Simulation summary

an antiparallel bilayer of CdI2-type ZnCl2 in AbC CbA stacking, sites lettered from the bottom, anions in capitals / optB86b-vdW (remark: not checked against measurements) / ΔE vs. AbC AcB stacking 50.06 meV per unit cell / perpendicular distance between facing atomic planes of neighbouring layers 3.576 Å
O interstitial defect in the vicinity of the monoclinic ZrO₂(001)/a-SiO₂ interface, 4.1 Å from interface 1 in a-SiO₂, bonded to 2 Si for q = 0 and to 2 Si for q = -2 / DFT-r2SCAN (remark: one site in one model; includes a wider rearrangement of the stack; the defect moves or rebonds away from this site; not converged with the cell's size; its depth differs with its charge; the same calculation in HSE06 missed its lab check) / U_eff (q = -1) -1.41 eV